Computed values

* Hf1 O8 Si2 Ti1 (space group C222, No. 21), -2.25% uniaxial strain parallel to [010]: DFT-PBEsol volume 10.6 Å³/atom
* Mo1 S2 Se4 Sn2 (space group P-3m1, No. 164): DFT-HSE06 theoretical band gap 0.00 eV
* InAlMo2O8 (space group P-3m1), +0.5% biaxial strain in the (0001) plane: DFT-r2SCAN (remark: without LO-TO splitting) highest zone-center phonon frequency 1001 cm-1
* F3 Li1 Sn1 (space group R3m, No. 160): DFT-r2SCAN density 4.633 g/cm³, mean distance to the nearest neighbour 1.970 Å
* In1 O3 Sb1 (space group Pna21, No. 33): DFT-PBEsol volume 13.7 Å³/atom
* Ga1 Ni2 Sb1 (space group P-6m2, No. 187): DFT-PBEsol volume 15.3 Å³/atom
* C2 Hf1 Ta1 (space group P4/mmm, No. 123): DFT (LDA) volume 11.2 Å³/atom
* NaAgAl2S4 (space group I-4), +2% biaxial strain in the (001) plane, other dimensions held: CHGNet 0.3.0 (machine-learned potential) lowest optical phonon at the zone centre (negative if imaginary) 41.88 cm⁻¹
* Cl1 Cs1 H1 Rb1 (space group R3m, No. 160), biaxial ε∥ = +0.8%, (0001) plane: DFT-r2SCAN volume 35.1 Å³/atom
* Hf4RhIn (space group P4/mmm), -1.2% biaxial strain in the (001) plane: DFT (LDA) density of states within about 0.2 eV of the Fermi level 0.728 states/eV per atom
* Au1 Hf1 Ni4 (space group F-43m, No. 216): r2SCAN+rVV10 formation energy -0.45 eV/atom
* Ag1 Bi1 O2 (space group R-3m, No. 166): RPA@r2SCAN formation energy -0.77 eV/atom